Calculated properties

reaction Rh(C2H4)2(Cp)* → Rh(cyclo[CCHCHCHCH])(C2H4)2* + H* on Si-terminated MnP-type RhSi(011) (axes b < a < c) by RPBE//rev-vdW-DF2 (remark: the reactant is unbound in this method, so this means little) -> energy barrier for the surface reaction from the adsorbed initial state 0.65 eV